* Cs3KAu2Br2 [P4/mmm]: an optimally tuned hybrid (PBE-based) tuned share of exact exchange at short range 39.2 %, spread of the Wannier function that it's tuned on 4.30 Å²